DFT results

Calculations on the initial uptake of (1-ethyl-1,4-cyclohexadiene)(ethylbenzene)ruthenium after the inhibitor ethanol (100 Pa; a full layer wherever it stays) on bare TiN(100) versus amorphous SiO2 with 4.1 OH per nm² (precursor at 10 Pa) with transition-state theory on r2SCAN+rVV10 (no better than guessing on published processes) (remark: this method missed its lab check on sticking probabilities; first steps on ideal surfaces, not a film's selectivity; one patch of a glass that a learned potential made; the limits are for a further step that takes 1 s or no time; the reference surface relaxed to a lower form; the slab has a lower form; this approach missed its lab check on selectivity; uptake on SiO2 is rough; uptake on TiN(100) may be too low) yield a lower limit of the base-10 logarithm of the rate of uptake on TiN(100) relative to that on SiO2 at 150 °C of -68.6, a lower limit of the base-10 logarithm of the rate of uptake on TiN(100) relative to that on SiO2 at 250 °C of -56.3, a lower limit of the base-10 logarithm of the rate of uptake on TiN(100) relative to that on SiO2 at 350 °C of -47.4, an upper limit of the base-10 logarithm of the uptake rate on TiN(100) relative to SiO2 at 150 °C of -64.3, an upper limit of the base-10 logarithm of the uptake rate on TiN(100) relative to SiO2 at 250 °C of -49.1 and an upper limit of the base-10 logarithm of the uptake rate on TiN(100) relative to SiO2 at 350 °C of -39.8.